Computed values

According to DD-r²SCAN, the (Ga_In–V_In) defect complex in c-In2O3 (on the In site with 6 O neighbours at a mean 2.18 Å and the In site with 6 O neighbours at a mean 2.19 Å, net spin 1 μB at charge -2 and 0 μB at charge -3, in a metastable form at charge -2) (remark: one charge is never the lowest (negative U); the host also self-traps holes; such barriers missed their lab check, and real ones can be far lower) has a Marcus barrier for hole capture in charge state -3 of 0.26 eV.

At the HISS level, Cd on Ga's site next to Cd on Ga's site in wurtzite GaN in P63mc (net spin 2 μB at charge 0 and 1 μB at charge -1) (remark: the carrier changes its orbital on the way; such barriers missed their lab check, and real ones can be far lower) shows a Marcus barrier for hole capture in charge state -1 of 0.00 eV.

According to HISS, Ge on Si's site next to interstitial N in diamond cubic Si in Fd-3m (net spin 1 μB at charge 0 and 0 μB at charge -1, in a metastable form at charge 0) (remark: other motions may carry the capture; such barriers missed their lab check, and real ones can be far lower) has a Marcus barrier for hole capture in charge state -1 of 0.17 eV.

According to DD-r²SCAN, the (V_O–V_O) defect complex in baddeleyite-type HfO2 (on the O site with 3 Hf neighbours at a mean 2.08 Å and the O site with 3 Hf neighbours at a mean 2.08 Å, net spin 1 μB at charge +3 and 0 μB at charge +2) (remark: the pair isn't bound at some charges; the host also self-traps holes; such barriers missed their lab check, and real ones can be far lower) has a Marcus barrier for hole capture in charge state +2 of 1.86 eV.

At the r2SCAN level, the (B_C–V_C) defect complex in diamond (C) (net spin 1 μB at charge -2 and 0 μB at charge -3) (remark: the pair isn't bound at some charges; an unsure charge correction; one charge would lose its carrier to a band; the carrier changes its orbital on the way; such barriers missed their lab check, and real ones can be far lower) shows a Marcus activation energy for electron capture by the defect in charge state -2 of 0.23 eV.

At the HSE06 level, the (C_Si–F_C) defect complex in 4H-SiC (on the hexagonal site of Si and the quasi-cubic site of C, net spin 1 μB at charge +2 and 0 μB at charge +1) (remark: may be a broken-symmetry spin state; other motions may carry the capture; one vibration describes it poorly; such barriers missed their lab check, and real ones can be far lower) shows a Marcus activation energy for electron capture by the defect in charge state +2 of 0.48 eV.

According to r2SCAN, Au on Hf's site in HfZrO4 in Pc (net spin 0 μB at charge -3 and 1 μB at charge -4) (remark: it has rearranged away from the named sites; one charge is never the lowest (negative U); the host also self-traps holes; from an extrapolated curve; such barriers missed their lab check, and real ones can be far lower) has a Marcus barrier for hole capture in charge state -4 of 1.29 eV.

According to HSE06, Te_O in α-Al2O3 in No. 167 (net spin 1 μB at charge +3 and 0 μB at charge +2, in a metastable form at charge +2) (remark: one charge is never the lowest (negative U); such barriers missed their lab check, and real ones can be far lower) has a Marcus activation energy for electron capture by the defect in charge state +3 of 1.52 eV, a ΔEb for hole capture, q = +2 (classical, from potential energy curves along the configuration coordinate) of 0.87 eV and a Marcus barrier for hole capture in charge state +2 of 0.72 eV.

According to HISS, V_Ga in zinc-blende GaP in No. 216 (net spin 1 μB at charge -2 and 0 μB at charge -3) (remark: such barriers missed their lab check, and real ones can be far lower) has a Marcus activation energy for electron capture by the defect in charge state -2 of 0.48 eV and a Marcus barrier for hole capture in charge state -3 of 0.86 eV.

At the r2SCAN level, Sn on Si's site next to a vacancy of Si in α-quartz SiO2 in P3221 (net spin 0 μB at charge 0 and 1 μB at charge -1) (remark: a lower electronic state was found; the same atoms are lower as another defect; the carrier changes its orbital on the way; one vibration describes it poorly; such barriers missed their lab check, and real ones can be far lower) shows a Marcus activation energy for electron capture by the defect in charge state 0 of 0.53 eV, a ΔEb for hole capture, q = -1 (classical, from potential energy curves along the configuration coordinate) of 0.03 eV and a Marcus barrier for hole capture in charge state -1 of 0.02 eV.

According to r2SCAN, Rh on Ti's site in rutile TiO2 in P42/mnm (net spin 1 μB at charge 0 and 0 μB at charge -1) (remark: depends on the cell's size; the host also self-traps holes; such barriers missed their lab check, and real ones can be far lower) has a Marcus barrier for hole capture in charge state -1 of 0.01 eV.

According to DD-r²SCAN, Tc on Mg's site in MgO in Fm-3m (net spin 2 μB at charge +1 and 1 μB at charge 0) (remark: the carrier changes its orbital on the way; such barriers missed their lab check, and real ones can be far lower) has a Marcus activation energy for electron capture by the defect in charge state +1 of 0.88 eV.

At the DD-r²SCAN level, Cu_Ge in rutile GeO2 in No. 136 (net spin 3 μB at charge 0 and 2 μB at charge -1) (remark: from an extrapolated curve; such barriers missed their lab check, and real ones can be far lower) shows a Marcus activation energy for electron capture by the defect in charge state 0 of 1.57 eV, a ΔEb for hole capture, q = -1 (classical, from potential energy curves along the configuration coordinate) of 0.01 eV and a Marcus barrier for hole capture in charge state -1 of 0.01 eV.

According to HSE06, Sn on Ga's site next to a vacancy of In in InGaZnO4 in P2/m (with its cations ordered, on the In site with 6 O neighbours at a mean 2.19 Å, net spin 2 μB at charge 0 and 1 μB at charge -1) (remark: one charge is never the lowest (negative U); the same atoms are lower as another defect; the carrier changes its orbital on the way; such barriers missed their lab check, and real ones can be far lower) has a Marcus activation energy for electron capture by the defect in charge state 0 of 0.19 eV and a Marcus barrier for hole capture in charge state -1 of 0.00 eV.

According to r2SCAN, the (N_O–V_O) defect complex in beta-Ga2O3 in No. 12 (on the O site with 4 Ga neighbours at a mean 2.01 Å and the O site with 3 Ga neighbours at a mean 1.87 Å, net spin 1 μB at charge 0 and 0 μB at charge -1, in a metastable form at charge 0) (remark: one charge is never the lowest (negative U); the host also self-traps holes; such barriers missed their lab check, and real ones can be far lower) has a Marcus barrier for hole capture in charge state -1 of 0.02 eV.

According to DD-r²SCAN, Tc on Zr's site in monoclinic ZrO2 in P21/c (net spin 2 μB at charge -3 and 1 μB at charge -4, in a metastable form at charge -4) (remark: one charge is never the lowest (negative U); the spin is unsure; from an extrapolated curve; such barriers missed their lab check, and real ones can be far lower) has a Marcus activation energy for electron capture by the defect in charge state -3 of 0.23 eV.

At the DD-r²SCAN level, the (B_Si–Si_N) defect complex in beta-Si3N4 in No. 176 (on the N site with 3 Si neighbours at a mean 1.73 Å, net spin 0 μB at charge +2 and 1 μB at charge +1) (remark: such barriers missed their lab check, and real ones can be far lower) shows a Marcus activation energy for electron capture by the defect in charge state +2 of 2.01 eV, a ΔEb for hole capture, q = +1 (classical, from potential energy curves along the configuration coordinate) of 0.18 eV and a Marcus barrier for hole capture in charge state +1 of 0.04 eV.